With Stillinger-Weber (force field), we obtain for HgZn4S3Se2 (Imm2, no. 44) (+1.2% biaxial strain in the (100) plane) an E_strain of 2.318 meV per atom and a mean in-plane normal stress in the tension-positive convention of 1.385 GPa.

With HSEsol, we obtain for La2BiTe (Pmmm, no. 47) a DOS within ~0.4 eV of EF of 0.411 states/eV per atom.

Calculations on Ti2CrPt9 (P4/mmm, no. 123) (-2% biaxial strain in the (110) plane) with PBEsol yield a strain along the (110) plane normal of 1.861 %.

Calculations on CaBi4O6Br2 (I4/mmm) with rVV10 yield a C33 of 39.43 GPa, a C44 of 20.31 GPa and a ν (Hill average) of 0.255.

With HSE06, we obtain for Y5As (R-3m, no. 166) an atomic volume of 32.2 Å³ per atom.

Calculations on Bi2YS4Cl (C2/m, no. 12) (at 1 GPa) with HSE06 yield a calculated band gap of 2.48 eV.

With optPBE-vdW, we obtain for In5AlP4Sb2 (Cm) (+0.5% uniaxial strain along [010]) an atomic volume of 29.0 Å³ per atom.

Calculations on Li3LuBi2 (P-3m1) with SevenNet-0 (machine-learned potential) yield a K0 of 43 GPa.

Calculations on TaMo3 (Immm, no. 71) (+2% uniaxial strain along [001], other dimensions held) with EAM (force field) yield an E_strain of 7.488 meV per atom and a σ_uniaxial (tensile > 0) of 7.314 GPa.

With LDA, we obtain for SrPdBr6 (R-3, no. 148) a C13 of 29.58 GPa, a C33 of 52.31 GPa, a C44 of 11.23 GPa, a ν (Hill average) of 0.386, a polycrystalline longitudinal sound velocity of 3.191 km s⁻¹ and a transverse sound velocity vt of the polycrystalline aggregate of 1.373 km s⁻¹.

Calculations on MgHg5S2Te4 (P3m1, no. 156) with PBEsol yield an atomic volume of 31.2 Å³ per atom.

With HSE06, we obtain for chalcopyrite CdSnAs2 a calculated band gap of 0.23 eV. In the lab, CdSnAs2 (I-42d) shows a band gap of 0.26 eV (chalcopyrite, 0 K).